[r2SCAN meta-GGA] NaRuO(PO4) (space group C2/c): formation energy from the elements = -2.0 eV/atom
[r2SCAN meta-GGA] Mn5TeCl9 (space group P21212): formation energy from the elements = -1.5 eV/atom
[r²SCAN+rVV10] MnFeSe2I (space group C2/m): formation energy from the elements = -0.5 eV/atom
[r²SCAN+U] ScAlO3 (space group P63cm): formation energy from the elements = -3.7 eV/atom
[r2SCAN meta-GGA] Be7C2N2 (space group R3m): formation energy from the elements = -0.6 eV/atom
[DFT (PBEsol)] Ti2Fe3Al (space group R-3m): formation energy from the elements = -0.4 eV/atom
[r2SCAN meta-GGA] Cu8In6RhSnO16 (space group P-1): formation energy from the elements = -1.2 eV/atom
[r²SCAN+rVV10] YCu5S4 (space group P-1): formation energy from the elements = -0.8 eV/atom
[r2SCAN meta-GGA] Ti2TaC (space group P21/m): formation energy from the elements = -0.5 eV/atom
[r2SCAN meta-GGA] dicalcium silicate (Ca2SiO4) (space group P4/mmm): formation energy from the elements = -3.1 eV/atom; vs experiment: Ca2SiO4 (β, P21/c): formation enthalpy -538 kcal/mol (single crystal, 298 K)
[r2SCAN meta-GGA] Be2SiON2 (space group Cmc21): formation energy from the elements = -1.9 eV/atom
[r²SCAN+rVV10] Pt2TiSiS6 (space group Cmc21): formation energy from the elements = -0.8 eV/atom
[r2SCAN meta-GGA] Ga2Sn2O5 (space group Pbcn): formation energy from the elements = -1.7 eV/atom
[r2SCAN meta-GGA] Nb2Mn3Fe (space group P63/mmc): formation energy from the elements = 0.0 eV/atom
[r2SCAN meta-GGA] InRhTiO5 (space group Cc): formation energy from the elements = -2.1 eV/atom
[r²SCAN+U] CrTiO4 (space group Cc): formation energy from the elements = -2.6 eV/atom
[r2SCAN meta-GGA] Ti3MoFe8 (space group R3m): formation energy from the elements = -0.1 eV/atom
[r²SCAN+rVV10] ZnTi2GeS6 (space group Imma): formation energy from the elements = -1.1 eV/atom
[r²SCAN+rVV10] InZrSbO6 (space group P321): formation energy from the elements = -2.4 eV/atom
[r²SCAN+rVV10] LaMg2AsS5 (space group P-1): formation energy from the elements = -1.5 eV/atom
[r²SCAN+rVV10] Be(NO3)2 (space group I-42d): formation energy from the elements = -0.8 eV/atom
[HSE06 hybrid DFT] Mg3(BO3)(CO3)(OH) (space group P-1): formation energy from the elements = -2.3 eV/atom
[r2SCAN meta-GGA] BeMnSiO4(OH) (space group P21/c): formation energy from the elements = -2.4 eV/atom
[r²SCAN+rVV10] CoGa2Se3 (space group P-1): formation energy from the elements = -0.5 eV/atom